DFT results

According to r²SCAN, Na₃LiB₄C₄ [P6̄m2, no. 187] has a G_VRH of 115.5 GPa, a VRH Young's modulus of 274.4 GPa, an elastic stiffness c11 of 535.7 GPa, an elastic stiffness c12 of 74.02 GPa, an elastic stiffness c13 of 1.97 GPa and an elastic stiffness c33 of 226.9 GPa. At the HSE level, the (11-20) surface of Ru3CuAl2 [P-3m1] (6.3 Å film) shows a calculated bandgap of 0.0 eV. At the BEEF-vdW level, the (0001) Fe₂Ni₇ surface [P3̄1m, no. 162] (6.0 Å slab) (remark: doubtful: it includes the strain energy of another functional's geometry) shows a specific surface energy of 1.8 J/m^2. According to GGA-PBEsol, the (11-20) surface of In5AsSb4 [R-3m] (8.4 Å film) has an average nearest-neighbour interatomic distance of 2.858 Å, a separation of the film's two opposite outermost atomic planes of 6.721 Å and a shortest interatomic contact of 2.709 Å.